First-principles data

hexagonal zirconium nitride (ZrN) (#189) (at the lattice parameters of ZrO) was studied in MS0, where its DOS near EF (about ±0.2 eV) equals 0.510 states/eV per atom.